crystal  symmetry  system  theory  remark  result
Ge2SiN4  Cc  -2% uniaxial strain along [010]  r²SCAN  -  longest distance from N to its first shell of neighbours 1.873 Å
InGaAl2O6  R3  -3% uniaxial strain along [11-20]  SevenNet-0+D3(BJ) (machine-learned potential)  -  energy relative to the unstrained cell 7.453 meV/atom; uniaxial stress, positive in tension -7.996 GPa
InGaN2  #8  biaxially strained by +2.4% in the (010) plane  GGA-PBEsol  -  lattice constant a 12.73 Å; lattice constant b 3.285 Å; lattice constant c 8.133 Å; density 6.446 g/cm³; mean distance to the nearest neighbour 2.020 Å; shortest distance from N to its first shell of neighbours 1.965 Å
Zn2HfSnO6  R3  -  GGA-PBE  -  lattice constant a 5.337 Å; lattice constant c 14.37 Å; density 7.360 g/cm³; mean distance to the nearest neighbour 2.017 Å; shortest distance from Zn to its first shell of neighbours 1.991 Å; longest distance from Zn to its first shell of neighbours 2.017 Å
Li2ScTaS4  P2/m  -  GGA-PBE  -  shortest distance from Li to its first shell of neighbours 2.571 Å; longest distance from Li to its first shell of neighbours 2.646 Å
Mg2InN  #63  -  PET-MAD-S 1.6 (machine-learned potential)  -  lowest optical phonon at the zone centre (negative if imaginary) 25.77 cm⁻¹
YLuB4C4  #83  -  GGA-PBEsol  -  volume 9.7 Å³ per atom
CoClBr  -  2D slab  GGA-PBE  doubtful  work function 5.60 eV